Simulation summary

PBE0@PBE gives a (111)-oriented Cs$_{2}$TeI$_{6}$ surface in Fm$\bar{3}$m, #225 (6.7 Å film) a computed direct gap E$_{g}$,dir of 3.165 eV.

LDA gives a two-dimensional (2D) nanosheet of LiTa$_{2}$S$_{4}$ in P$\bar{3}$m1, #164 (2 layers) a density of states within about 0.2 eV of the Fermi energy of 0.379 states/eV per atom.

PBE+D3(BJ) gives As substituting for Te (AsTe) (site 1 of 6) in Bi$_{3}$SbTe$_{6}$ in P1, #1 (1 in 18) a lattice parameter a of 4.352 Å, a unit cell dimension b of 7.456 Å, a length of lattice vector c of 10.31 Å, an avg. dopant–NN distance (3 neighbors) of 2.848 Å and a change in average atomic volume of -2.276 %.

MACE-MPA-0 (machine-learned potential) gives the (001) surface of rutile MoO2 in P42/mnm (6.3 Å film) a γ$_{surf}$ of 1.48 J/m².